formula  space group  system  method  remark  result  experiment
CrZrV2O6  No. 73  -  r2SCAN  -  absolute ratio of negative- to positive-Grüneisen mode contributions to thermal expansion at 300 K, calculated with r²SCAN 10 %; orientationally averaged coefficient of linear thermal expansion α_L at 300 K from fully quasiharmonic r²SCAN calculations 6.3 10⁻⁶/K  -
KGaAl2SnP4  No. 156  -  r2SCAN+rVV10  -  volume per atom 23.3 Å3/atom  -
wurtzite lithium bromide  -  -  r2SCAN  -  electronic part of the relative permittivity (ε_el) 2.65; lowest Γ-point optical vibrational wavenumber 46 cm^-1; maximum zone-center phonon frequency with LO-TO splitting 381 cm^-1; average frequency ω_avg of the polar lattice vibrations 285 cm^-1  LiBr (phase not stated): electronic permittivity = 3.17 (4 K)
Li2Ti3Pd2AuIn3  No. 156  (01-13) face  r2SCAN  may be polar  surface energy γ 1.45 J/m²  -